DFT results

[r2SCAN meta-GGA] ScNiIrAl in F-43m: dip position in the reflection spectrum = 540 nm, reflectance R(λ_dip) = 37 %
[r2SCAN meta-GGA] La2YPt4Ge3 in P-4m2: dip position in the reflection spectrum = 550 nm, reflectance R(λ_dip) = 39 %